Simulation summary

IrCp(CO)2 adsorbed on Ir(111) precovered with 5.6 CO per nm², 1.61 nm² cell
functional: rev-vdW-DF2
remark: an adsorbate's ring lies on the surface, and has nearly left its metal
net Bader charge on the adsorbate: -0.14 e
work function change on adsorption: -0.26 eV
highest harmonic wavenumber of the adsorbate: 3080 cm-1

reaction Si2Cl6* → 2 SiCl3* on Si-terminated C54-TiSi2(111) precovered with 5.1 I per nm², A = 1.36 nm²
functional: r²SCAN+rVV10//rev-vdW-DF2
remark: the same calculation in rev-vdW-DF2 missed its lab check on clean surfaces' barriers; the surface itself rearranges; the barrier may be too low, as DFT didn't follow the whole path
activation barrier from the adsorbed reactant: 2.58 eV
energy of the transition state relative to the gas-phase reactant: 2.06 eV

Si2H6* → 2 SiH3* step on Mo(321) bearing an adlayer of 3.0 (CH3)3CN/nm², A = 1.67 nm²
functional: r²SCAN+rVV10//rev-vdW-DF2
remark: the same calculation in rev-vdW-DF2 missed its lab check on clean surfaces' barriers; the layer has a lower arrangement that the search missed; the layer rearranges into a higher form than its reference, and a lower one may exist; the search may have missed a lower arrangement of the layer; the path may rise further; only an estimate, as no saddle converged; further bonds break past the saddle
reverse activation barrier from the separately adsorbed products: 3.56 eV
energy of the transition state relative to the gas-phase reactant: -2.33 eV

diamond cubic Si, W substitutional, charge -1, spin 1/2, about D2d symmetry, nucleus: Si with 4 Si at 2.35 to 2.36 Å, 3.88 Å from the atom with the most spin, mean of 8 alike
functional: r²SCAN on HSE06 geometries
remark: the isotropic part lacks core polarization
isotropic ²⁹Si hyperfine coupling a: -0.95 MHz
axial ²⁹Si hyperfine coupling b (A∥ = a + 2b): -1.21 MHz

zinc-blende BN, P at an interstitial site, in the most stable geometry along its diffusion pathway
functional: DFT-PBEsol
remark: a rival form or path lies close; not checked against measurements
lowest principal value of the elastic dipole (positive if it expands the crystal) (charge +1, Fermi level at the valence band top): 22.4 eV
middle principal value of the elastic dipole (positive if it expands the crystal) (charge +1, Fermi level at the valence band top): 35.7 eV
highest principal value of the elastic dipole (positive if it expands the crystal) (charge +1, Fermi level at the valence band top): 62.5 eV

reaction CNH2* → NH2* + C* on Al/Cu-terminated θ-CuAl2(101)
functional: rev-vdW-DF2
remark: not checked against measurements; the surface itself rearranges
reaction energy (each species adsorbed separately): -0.77 eV

4H-SiC (space group P63mc), Ge on Si's site next to interstitial F, 4H polytype, charge -1, on the Si site with 4 C at 1.88 to 1.89 Å, atom: Ge with 4 C at 1.96 to 1.98 Å, part of the defect
functional: HSE06 ΔSCF on r²SCAN geometries
remark: such values missed their lab check
core-level Ge 2p binding-energy shift (relative to Ge on Si's site at charge 0): -0.44 eV

wurtzite GaN, Be–H defect pair (Be_Ga–H_i), defect charge of 0
functional: DFT (r2SCAN)
Bader charge of N (mean over 3 atoms 1.9 Å from the defect's centre, the lower in value of 2 sorts there): -1.79 e
Bader charge of N (one atom 1.9 Å from the defect's centre, the higher in value of 2 sorts there): -1.47 e
Bader charge of Ga (mean over 3 atoms 3.0 Å from the defect's centre): 1.62 e
Bader charge of Ga (mean over 3 atoms 3.1 Å from the defect's centre): 1.61 e
Bader charge of Ga (mean over 3 atoms 3.4 Å from the defect's centre): 1.60 e
Bader charge of N (one atom 3.5 Å from the defect's centre): -1.64 e

hexagonal La2O3, N–Si defect pair (N_O–Si_La), charge +1, spin 1/2, on the O site with 6 La at a mean 2.73 Å, about Cs symmetry, nucleus: La with 6 O at 2.39 to 2.73 Å and 1 N at 2.41 Å, 2.41 Å from the atom with the most spin
functional: PBEsol on HSE06 geometries
remark: this charge is never the stable one
net spin on the atom (in its Voronoi cell): 0.065 electrons

SiH2F2 + AlH3 → SiH3F + AlH2F (gas-phase ligand exchange)
functional: r²SCAN-D4//ωB97X-D3(BJ)
remark: not checked against measurements
activation enthalpy at 298 K (from separated reactants, singlet path): -23.2 kJ/mol

m-HfO2, Lu–Sc defect pair (Lu_Hf–Sc_Hf), charge -1, spin 1/2, about C1 symmetry, nucleus: Hf with 7 O at 2.03 to 2.27 Å, 3.87 Å from the atom with the most spin
functional: DD-PBE0 on HSE06 geometries
remark: this charge is never the stable one
net spin on the atom (in its Voronoi cell): 0.000 electrons

3C-GaP, Si–H defect pair (Si_Ga–H_i), 0 charge state, C_3v configuration
functional: DFT (r2SCAN)
bond length Si-H (at the defect, 64-site cell, one k-point): 1.532 Å
net spin moment: 0 μB